Calculated properties

Co13Rh3 (P-6m2) by r2SCAN -> Co 3d partial density of states at the Fermi level per eV per Co atom 0.65, Rh 4d partial density of states at the Fermi level per eV per Rh atom 0.40
CaNbPd6 (P4/mmm) by r2SCAN -> Ca 3d partial density of states at the Fermi level per eV per Ca atom 0.11, Nb 4d partial density of states at the Fermi level per eV per Nb atom 0.55, Pd 4d partial density of states at the Fermi level per eV per Pd atom 0.065
intermetallic Sc₄RhAg₂In (#166) by r2SCAN -> Sc 3d partial density of states at the Fermi level per eV per Sc atom 0.84, Rh 4d partial density of states at the Fermi level per eV per Rh atom 0.18, Ag 4d partial density of states at the Fermi level per eV per Ag atom 0.074, In 5s partial density of states at the Fermi level per eV per In atom 0.014, In 5p partial density of states at the Fermi level per eV per In atom 0.30
intermetallic MnAu₆In (#123) by r2SCAN -> Mn 3d partial density of states at the Fermi level per eV per Mn atom 0.32, Au 5d partial density of states at the Fermi level per eV per Au atom 0.10, In 5s partial density of states at the Fermi level per eV per In atom 0.12, In 5p partial density of states at the Fermi level per eV per In atom 0.54